First-principles data

formula, system, functional, remark, result
a-InGaZnO4 obtained at a quenching rate of 270 K ps⁻¹, "Ga atom (bonded to 4 O; 2.60 Å from the defect) at interstitial H (charge +1; as a hydroxyl; nearest metals Zn at 2.4 Å, In at 2.6 Å, Ga at 2.6 Å, In at 2.8 Å and In at 2.9 Å)", DFT-r2SCAN, such values missed their lab check; a learned potential made the glass, quadrupole coupling C_Q of ⁷¹Ga 17.4 MHz; field-gradient asymmetry η 0.55
amorphous ternary oxide containing gallium and zinc in a mole ratio of 5 to 1, "Ga atom (bonded to 4 O; 3.52 Å from the defect) at an O vacancy holding one H (charge +1; as H on metal; the missing O was bonded to 3 Ga; nearest metals Ga at 1.7 Å, Ga at 1.8 Å, Ga at 2.2 Å, Ga at 3.5 Å and Ga at 3.5 Å)", HSE06 on r2SCAN geometries, such values missed their lab check; a learned potential made the glass, quadrupole coupling C_Q of ⁷¹Ga -25.9 MHz